orthorhombic AlGa₃P₂Sb₂ (space group Cmm2), +4.5% uniaxial deformation along [001], cell otherwise fixed by PBEsol (remark: without LO-TO splitting) → highest Γ-point phonon frequency 363 cm^-1
rhombohedral IrV₃GeSi₃ (space group R3), using the Co₃IrGeSi₃ cell parameters by PBEsol (remark: without LO-TO splitting) → highest Γ-point phonon frequency 534 cm^-1